Simulation summary

## AuPd₆Ba₂B [R3̄m], silver incorporated on the palladium sublattice, on 1 of 24 sublattice sites
r²SCAN results
mean density of states in a window of roughly ±0.4 eV centred on EF: 0.271 states/eV per atom